formula, system, theory, remark, "log10(rate/s⁻¹) per free site from the gas at 1 Torr, 100 °C", "log10(rate/s⁻¹) per free site from the gas at 1 Torr, 200 °C", "log10(rate/s⁻¹) per free site from the gas at 1 Torr, 300 °C", "log10(rate/s⁻¹) per free site from the gas at 1 Torr, 400 °C", "lg(k/s⁻¹), adsorbed state → TS, at 100 °C", "lg(k/s⁻¹), adsorbed state → TS, at 200 °C"
"OH-terminated α-cristobalite SiO2(101), 4.9 single SiOH/nm²", "reaction O-SiMe2(NMe2)* + H2O → O-SiMe(NMe2)(OH)* + CH4 (co-reactant's ligand exchange; following O-H* + SiMe2(NMe2)2 → O-SiMe2(NMe2)* + HNMe2; the grafted Si is bonded to one O of the surface), cell cross-section 1.63 nm² parallel to the surface", transition-state theory on rev-vdW-DF2//r2SCAN+rVV10, r2SCAN+rVV10 missed its lab check on barriers; a higher saddle may lie on the way, -19.5, -15.0, -12.0, -9.9, -17.1, -10.8